{"formula": "Ra₂YCu₂CoO₇", "sg": "Pmmm", "xc": "r2SCAN+U shifted to the HSE06 gap", "index of refraction along a at a wavelength of 589 nm": 3.10, "n_b(589 nm)": 3.45, "index of refraction along c at a wavelength of 589 nm": 2.51}
{"formula": "Na2Li3TlBr6", "sg": "C2/m", "xc": "r2SCAN+rVV10 shifted to the HSE06 gap", "n_b(589 nm)": 1.90, "refractive index for 589 nm light polarised at an angle of 40° to the a-axis": 1.92, "refractive index (589 nm, 25° from c)": 1.96}
{"formula": "Mn₂Ti₂O₇", "sg": "C2/m", "xc": "r2SCAN+U shifted to the HSE06 gap", "n_b(589 nm)": 2.20, "refractive index (589 nm, 18° from c)": 2.20, "refractive index for 589 nm light polarised at an angle of 12° to the a-axis": 4.46}
{"formula": "Gd₄Al₄O₁₁", "sg": "P1", "xc": "r2SCAN shifted to the HSE06 gap", "refractive index (589 nm, 19° from c)": 2.18, "index of refraction at 36° to the b-axis for a wavelength of 589 nm": 2.20, "refractive index for 589 nm light polarised at an angle of 40° to the a-axis": 2.31}
{"formula": "BaLaAgSe₂S", "sg": "Cmcm", "xc": "r2SCAN+rVV10 shifted to the HSE06 gap", "index of refraction along a at a wavelength of 589 nm": 2.73, "n_b(589 nm)": 2.68, "index of refraction along c at a wavelength of 589 nm": 2.68}
{"formula": "YAP (yttrium orthoaluminate)", "xc": "r2SCAN shifted to the HSE06 gap", "index of refraction along a at a wavelength of 589 nm": 1.92, "n_b(589 nm)": 1.90, "index of refraction along c at a wavelength of 589 nm": 1.93, "lab value": "refractive index 1.95, refractive index 1.938 (at 589 nm)"}
{"formula": "LaAgTe₂", "sg": "P2₁/c", "xc": "r2SCAN+rVV10 shifted to the HSE06 gap", "refractive index for 589 nm light polarised at an angle of 18° to the a-axis": 3.73, "n_b(589 nm)": 4.01, "refractive index (589 nm, 12° from c)": 4.05}
{"formula": "C₈H₂₀Cl₄MoO₂", "sg": "P2₁/c", "xc": "r2SCAN+rVV10 shifted to the HSE06 gap", "n_b(589 nm)": 1.74, "refractive index (589 nm, 49° from c)": 1.75, "refractive index for 589 nm light polarised at an angle of 19° to the a-axis": 1.79}
{"formula": "aluminium oxyfluoride", "sg": "P2₁/c", "xc": "r2SCAN shifted to the HSE06 gap", "refractive index for 589 nm light polarised at an angle of 15° to the a-axis": 1.51, "n_b(589 nm)": 1.52, "refractive index (589 nm, 29° from c)": 1.53}
{"formula": "Hf₃ZrSe₈", "sg": "R-3m", "xc": "r2SCAN+rVV10 shifted to the HSE06 gap", "index of refraction at 589 nm for light polarized perpendicular to the c-axis": 4.73, "index of refraction along c at a wavelength of 589 nm": 3.21}
{"formula": "BaV₄O₈", "sg": "C2/m", "xc": "r2SCAN+U shifted to the HSE06 gap", "RI (λ = 589 nm, ⊥ ab plane)": 1.94, "n_b(589 nm)": 2.22, "index of refraction along a at a wavelength of 589 nm": 3.51}
{"formula": "CaHgGa₂Cl₈", "sg": "R-3", "xc": "r2SCAN+rVV10 shifted to the HSE06 gap", "index of refraction at 589 nm for light polarized perpendicular to the c-axis": 1.83, "index of refraction along c at a wavelength of 589 nm": 1.86}